r2SCAN+rVV10 predicts that rhombohedral Rb4Np3ZrS8 (R-3m, no. 166) has a nearest neighbours (Zr–S) of 2.66 Å, a nearest neighbours (Np–S) of 2.80 Å and a nearest neighbours (Rb–S) of 3.27 Å.

DFT (r2SCAN) predicts that monoclinic Ni3Rh4 (Cm, no. 8) has a nearest neighbours (Ni–Ni) of 2.53 Å, a nearest neighbours (Rh–Rh) of 2.56 Å and a nearest neighbours (Ni–Rh) of 2.57 Å.